Formula & Space group & System & Functional & Remark & Result & experimental value \\
\hline
the reaction HCOOH* → HCO* + OH* on Pt(111) & - & - & r2SCAN+rVV10//rev-vdW-DF2 & the same calculation in rev-vdW-DF2 missed its lab check & forward barrier E$_a$,fwd, referenced to the adsorbed reactant 0.71 eV; apparent activation energy relative to the gas-phase reactant -0.11 eV & - \\
interstitial oxygen near the interface between amorphous Al$_2$O$_3$ and the underlying amorphous InGa$_3$Zn$_2$O$_8$ & - & located 4.4 Å inside the amorphous InGa$_3$Zn$_2$O$_8$ layer from interface 1, coordinated by 1 In + 2 O at charge +2 and by 1 Ga + 1 In + 1 Zn at charge -2 & DFT-HSE06 & one site in one model; the defect moves or rebonds away from this site; its depth differs with its charge & integrated spin density in charge state -1 1 μB; d$_{min}$ of the O atom (bond to Ga, q = -1) 2.001 Å; IAO-based partial atomic charge on O at total charge -1 -0.59 e; highest Hirshfeld atomic spin density, on O, q = -1 0.77 μB & - \\
(111)-oriented CaTiO$_3$/CaZrO$_3$ perovskite superlattice & - & stress-free P21/c phase, 1/1 cation-plane repeat, pseudocubic a ≤ b ≤ c, monodomain, clamped (constant strain) at 0 K & DFT (LDA) & the same calculation in r2SCAN+rVV10 missed its lab check; r2SCAN+rVV10 overestimates undoped CaTiO3's permittivity & average total (electronic + ionic) dielectric constant 50.3; static dielectric constant along the stacking direction 49.9; static ε$_r$ (E ∥ a) 56.7; static relative permittivity along the b axis 47.1; total (ionic + electronic) dielectric constant in the c direction 47.1 & - \\
bare In0.5Ga0.5As(110) & - & F atom (bonded to In of the surface) of reacted SF6 (split into F3S (with no bond to the surface), F (on In), F (on As) and F (on Ga)), coverage 0.69 per nm² & r2SCAN+rVV10 & the alloy is an ordered stand-in; other products may be lower & bond length between adsorbate F and surface In 2.15 Å; z − z(top heavy atom of the adsorbate-free surface) 1.2 Å & - \\
aqueous cleavage of the Si-O bond of SiF-O at a bridgehead of the cage Si(OSiH2O)3SiH (a cluster model of SiO2) by HF & - & with 3 extra explicit water molecules and 1 M etchant, via an associative route & B3LYP-D4/C-PCM & this method missed its lab check & ΔG at 25 °C from the lower to the upper of the two points defining the ωB97M-V barrier 58.9 kJ/mol & - \\
amorphous In-Ga-Zn oxide (In:Ga:Zn = 1:1:4) & - & O atom (neighbours Ga at 1.88 Å (which has 4 O), Zn at 2.00 Å (4 O), In at 2.21 Å (6 O), Zn at 2.35 Å (4 O)), defect-free, quenched sample 6, 1 eV broadening, energy scale calibrated to ZnO's measured peak & r2SCAN with a full core hole & such values missed their lab check; a learned potential made the glass & O K-edge onset energy (σ = 0.25 Mb) 532.17 eV; centroid energy of the O K-edge absorption spectrum between 528 and 548 eV 538.50 eV; E$_{peak}$ (O K-edge XAS, peak 1 of 3) 533.9 eV; energy position of oxygen K-edge XANES peak 2 of 3 538.3 eV; O K-edge absorption peak energy (3rd of 3 peaks) 544.6 eV & - \\
hydroxylated α-Al$_2$O$_3$(0001) (15.3 bridging OH/nm²) & - & band of the Al-O stretch of OH bonded to two Al (one mode per cell) at the reacting site after the step O-H* + O-SiMe2(NMe2)* → (O)2SiMe2* + HNMe2 (earlier: SiMe2(NMe2)2 binds at O-H and loses NMe2 as HNMe2), cell area 1.4 nm² & DFT-PBEsol & the product may have lower forms & average bond length for the stretching mode 1.824 Å & - \\
amorphous silicon oxycarbide with 9% C and no H (modelled as Si42C10O64) & - & reaction Si-C + HBr → Si-Br + H-C of one molecule with one Si-C bond, at one 1.88 Å bond picked for a low transition state, with the attacked Si bonded to 2 O and 2 C, and the leaving C to 4 Si at angles of 87°, 109° and 139° to the bond & rev-vdW-DF2 on r2SCAN+rVV10 geometries & the same calculation in r2SCAN+rVV10 missed its lab check on reaction energies; the glass is a bond-switching model & ΔE$_r$ with respect to the isolated gas molecule and the empty glass host (exothermic if < 0) 0.95 eV & - \\
RuCl(CO) adsorbed on the Al/Ru-terminated RuAl(110) surface & - & - & optB88-vdW//rev-vdW-DF2 & the same calculation in rev-vdW-DF2 missed its lab check & ΔE$_f$ (vs. Ru(s), CH$_4$(g), H$_2$O(g), HCl(g), H$_2$(g)) 0.50 eV & - \\
MoS$_2$ & P6$_3$/mmc & polytype 2H, tensile axis [2$\bar{1}$$\bar{1}$0], other σ$_{ij}$ = 0 & r2SCAN+rVV10 & - & gap between the layers (at 12.5% tensile strain) 3.064 Å; gap between the layers (at 15% tensile strain) 3.053 Å & - \\
bare Si(111), with adatoms and rest atoms (2×2) & - & C atom (bonded to O and 2 C, and to Si of the surface) of intact adsorbed acetylacetone (enol), adsorbed at a surface density of 0.65 × 10¹⁴ per cm² & r2SCAN ΔSCF on r2SCAN+rVV10 geometries & the real surface's full reconstruction is left out; at best metastable, as a reacted form is lower & E$_B$(C 1s) (adsorbate-free surface E$_{vac}$ = 0, calibrated to one experimental line) 290.62 eV & - \\
ZrSi$_2$ & Cmcm & (001) face, C49 structure, axes c < a < b, 18.3 Å slab, relaxed in the 1×1 cell, cut between atomic planes 1.83 Å apart, with Zr and Si outermost on both sides & DFT-r2SCAN & - & work function φ 4.39 eV & ZrSi2 (Cmcm): work function 3.8 eV (298 K) \\
alpha-quartz SiO2 & P3221 & Tc on Si's site, charge -1, spin 2, about C2 symmetry, nucleus: O with 1 Si at 1.58 Å and 1 Tc at 1.96 Å, 1.96 Å from the atom with the most spin, mean of 2 alike & DD-PBE0 on HSE06 geometries & - & a$_{iso}$(¹⁷O) -7.30 MHz; axial component of the ¹⁷O hyperfine tensor, (A∥ − A$_{iso}$)/2 -2.13 MHz; ¹⁷O nuclear quadrupole coupling e²Qq/h -3.73 MHz; Voronoi atomic spin population ρ 0.146 electrons & - \\
amorphous indium-zinc oxide (1:1 In:Zn) & - & O atom (bonded to 1 In and 2 Zn at 1.91 to 2.11 Å), quenched structure 5, no defects & r2SCAN with semicore states & such values missed their lab check; a learned potential made the glass & C_Q(¹⁷O) 4.41 MHz & - \\
reaction Rh(Me-amd)(CO)2(g) + O2(g) → Rh(s) + CH3NC(CH3)NCH2(g) + 2 CO2(g) + 1/2 H2(g) & - & Me-amd: N,N'-dimethylacetamidinate & ωB97M(2) with measured sublimation enthalpies & the same calculation in ωB97M-V missed its lab check & change in enthalpy on reaction, ΔH, at 298 K -4.01 eV & - \\
Re & P6$_3$/mmc & In substitutional & DFT-r2SCAN & - & In Bader charge 0.33 e; local magnetic moment on In 0 μB; relaxation volume 4.1 Å^3; shortest In-Re interatomic distance 2.80 Å & - \\
O interstitial in an amorphous In-Zn mixed oxide (In:Zn = 1:3 by moles of metal) & - & at a site where it rests at charge 0 as a peroxide ion, with O bonded to Zn at 2.01 Å, Zn at 2.09 Å, In at 2.21 Å, and O bonded to Zn at 1.97 Å, In at 2.15 Å, Fermi level at the conduction band minimum, against ½O2 & DD-PBE0 & a learned potential made the glass; not checked against measurements, and a related check on crystals missed; one site in one model & E$_f$ (q = 0) 0.73 eV; E$_f$ (q = -2) -0.80 eV & - \\
reaction of SiH$_2$I$_2$ with SiHCl$_3$ to form SiH$_2$ISiCl$_3$ and HI in the gas phase & - & - & transition-state theory with Eckart tunneling on ωB97M-V//ωB97X-D3(BJ) & not checked against measurements & log10 per-collision reaction probability (HPL, 100 °C) -38.6; log10 per-collision reaction probability (HPL, 200 °C) -31.6; log10 per-collision reaction probability (HPL, 300 °C) -27.1; log10 per-collision reaction probability (HPL, 400 °C) -23.8 & - \\
polar orthorhombic (Pca21) Hf$_{0.5}$Zr$_{0.5}$O$_2$ with Ta on 12.5% of the cation sites and N on 6.25% of the anion sites & - & at zero stress, one Hf$_{14}$Zr$_{14}$Ta$_4$O$_{60}$N$_4$ SQS realization, spatially uniform switching, roles of polar and spacer layers exchanged & DFT-PBEsol & the same calculation in r2SCAN+rVV10 missed its lab check; another path to the same state is lower; real films switch at far lower fields & E$_c$ (intrinsic, max. path slope, forward) 14.5 MV/cm; intrinsic coercive field from the maximum slope of the switching path, backward 10.1 MV/cm & - \\
amorphous phase of In-Ga-Zn-O with 4:2:3 cation stoichiometry & - & In atom (neighbours O at 2.02, 2.06, 2.14, 2.15 and 2.25 Å; nearest metal In at 3.26 Å; 4.81 Å from the defect) at an O vacancy with one H 3.5 Å away (charge 0; as H on metal; the missing O was bonded to 1 In, 1 Ga and 2 Zn; the metals nearest to the vacant site are In at 1.7 Å, In at 2.2 Å, In at 2.3 Å, Zn at 2.9 Å and Ga at 3.4 Å) & LAK on r2SCAN geometries & not checked against measurements; a learned potential made the glass; the isotropic part lacks core polarization; this form is never the stable one in HSE06 & A$_{iso}$(¹¹⁵In) 68.9 MHz; smallest-magnitude principal value of the ¹¹⁵In hyperfine tensor 66.4 MHz; middle eigenvalue of the In-115 hyperfine matrix (ordered by magnitude) 66.6 MHz; A$_{max}$(¹¹⁵In) (hyperfine principal value of largest magnitude) 73.7 MHz & - \\
Ru(0001), with a full layer of H in fcc hollows & - & C atom (in a molecule with no bond to the surface; bonded to 3 H and N; one of 2 alike) of intact adsorbed SiMe3(NMe2), coverage 0.99 per nm² & r2SCAN ΔSCF on r2SCAN+rVV10 geometries & not checked against measurements & core-level C 1s binding-energy shift (relative to C bonded to 3 H and N in gaseous SiMe3(NMe2), after adding the adsorbate-free surface's work function) -1.11 eV; initial-state term of the carbon 1s core-level shift (CLS) after adding the adsorbate-free surface's work function, taking carbon bonded to 3 H and N in an isolated (CH₃)₃SiN(CH₃)₂ molecule as zero 0.55 eV; screening part of the carbon 1s core-level shift measured from C with 3 H and one N as bonded neighbours in SiMe3(NMe2) vapour (aligned to the vacuum level by adding the adsorbate-free work function) -1.66 eV & - \\
adsorbed Si$_3$H$_8$ on the Ni-terminated δ-phase Ni$_2$Si(100) slab (lattice parameters b < a < c) with a preadsorbed CH$_2$CHCH$_2$ coverage of 2.9 nm⁻² & - & surface cell area 1.05 nm² & rev-vdW-DF2 & the layer rearranges into a higher form than its reference, and a lower one may exist; an adsorbate has partly split; it may split as it lands & d$_{min}$(Si–Ni), adsorbate Si to surface Ni 2.25 Å; d$_{min}$(H–Ni), adsorbate H to surface Ni 1.56 Å; longest Si-H bond length in the adsorbate 1.76 Å; longest Si–Si bond in the adsorbed species 2.77 Å & - \\
O vacancy close to the o-HfO$_2$(100)/a-SiO$_2$ heterointerface & - & z = 5.9 Å into a-SiO$_2$ (z = 0 at interface 2), bonding neighbors: 2 Si & TASK & one site in one model; the same calculation in HSE06 missed its lab check & position of the +2/0 level above the valence-band top of orthorhombic HfO$_2$ 0.86 eV & - \\
SiH2Cl2 adsorbed on fluorinated anatase TiO2(001), with 4.7 terminal F per nm² & - & coverage 0.78 per nm², intact & r2SCAN+rVV10 & not checked against measurements; partly dissociated, with a bond stretched by over 18%; the real surface's reconstruction is left out; at best metastable, as a reacted form is lower in r2SCAN+rVV10 & adsorption energy E$_{ads}$ (negative = exothermic) -0.88 eV & - \\
the gas-phase protolysis MgCp2 + CH3OH → Mg(CH3O)Cp + CpH & - & - & r2SCAN-D4//ωB97X-D3(BJ) & the same calculation in ωB97M-V missed its lab check on activation energies; the saddle lies below the separated products & enthalpy of activation at 298 K (singlet pathway, from separated reactants) 1.7 kJ/mol & - \\
the reaction Mo(CH2CHCH2)Cp(CO)2* → MoCp(CO)2* + CH2CHCH2* on Mo(111) & - & - & optB88-vdW//rev-vdW-DF2 & this method puts whole depositions too far uphill & reaction energy for separately adsorbed reactants and products -0.57 eV & - \\
wurtzite GaN & - & Fe dopant on a Ga site next to a Ge dopant on a Ga site, charge 0, spin 2, about C1 symmetry, nucleus: Ga with 4 N at 1.94 to 1.95 Å, 3.22 Å from the atom with the most spin & DFT-HSE06 & the sign means little, as η is near 1 & ⁶⁹Ga quadrupole coupling constant -5.28 MHz; η 0.98 & - \\
aqueous cleavage of the Si-O bond of Si(OH)3-OAs(OH)2 (a cluster model of arsenic-doped oxide) by HF with HCl & - & explicit solvation by 3 extra waters, 1 molar etchant in preassociated form, associative channel & r2SCAN-D4/SMD//B3LYP-D4 & this method missed its lab check & effective activation Gibbs energy at 25 °C (maximum rise above the lowest preceding minimum, reactants included) 41.0 kJ/mol; log10 of the reaction rate per bond in 1/s from the Eyring equation at 25 °C with the preassociated etchant complex at 1 M 5.6 & - \\
4H-SiC (space group P6₃mc) with 1.56% of the C atoms replaced by Mg (7.6×10²⁰ cm⁻³) & - & q = 0 dopants repeated periodically, hexagonal site bonded to 4 Si, r2SCAN lattice constants of the undoped host, Cₛ site symmetry, spin-orbit omitted & LAK on r2SCAN geometries & not checked against measurements; another form is close in energy, and other methods may prefer it; one dopant per cell can't show mixed charge states & ratio of free-carrier concentration in the host bands to dopant concentration 0.00 & - \\
EtSH adsorbed on Ge(110), with one H on each top Ge atom & - & 0.74 intact molecules per nm² & ωB97M-V//r2SCAN+rVV10 & not checked against measurements & adsorption energy E$_{ads}$ (negative = exothermic) -0.33 eV & - \\
hydroxylated m-HfO$_2$($\bar{1}$11) slab with 2.3 singly coordinated and 2.3 bridge-bonded OH groups per nm² of surface & - & surface O atom (bonded to H and Hf, and to Si of the adsorbate; accepting an H bond from O; level with the adsorbate-free surface's top heavy atom) beside intact adsorbed SiH3(NMe2), adsorbed at a surface density of 0.76 × 10¹⁴ per cm² & r2SCAN ΔSCF on r2SCAN+rVV10 geometries & its lab check passed, but had no case like this & E$_B$(O 1s) (adsorbate-free surface E$_{vac}$ = 0, calibrated to one experimental line) 537.66 eV; ΔE$_B$(O 1s) relative to the substrate line 2.45 eV; O 1s CLS in the initial-state approximation, relative to the substrate peak 1.27 eV; final-state contribution to the O 1s core-level shift relative to the substrate peak 1.18 eV & - \\
RuSi & Pm-3m & dissolved Sc, rich limits set by the pure elements or spontaneous vacancies, ignoring other compounds & DFT-r2SCAN & this method missed its lab check & activation energy for Si-vacancy-mediated diffusion at equilibrium under Ru-rich conditions, referenced to the most stable site 3.56 eV; activation energy for Si-vacancy-mediated diffusion at equilibrium under Si-rich conditions, referenced to the most stable site 3.83 eV & - \\